Q: What does GGA-PBEsol give for MgTaNi₂ [P4/mmm, #123]?
A: The Debye temperature from elastic constants is 329.5 K.

Task: estimate the PET-MAD-S 1.6 (machine-learned potential) result for Ag(Zn) in Y₂CuZnAs₂O₂ [P-4m2, #115] (sublattice concentration 1/4).
Answer: energy of substitution 1.10 eV